| crystal | symmetry | case | theory | electron affinity [eV] |
|---|---|---|---|---|
| trigonal HfZr2S6 | P-31m, No. 162 | ultrathin sheet, 2 ML | HSEsol | 5.16 |
| rhombohedral Zr3TiSe8 | R-3m, No. 166 | ultrathin sheet, 2 ML | r2SCAN | 5.42 |